Calculated properties

Compound	Symmetry	System	Theory	Volume [Å3/atom]
Ba$_3$S$_2$Se	P$\bar{3}$m1, No. 164	-	PET-OMat-S (machine-learned potential)	34.9
Mg$_2$ScPd$_2$	C2/m, No. 12	-0.8% uniaxial strain parallel to [001]	PET-OMAD-S (machine-learned potential)	17.3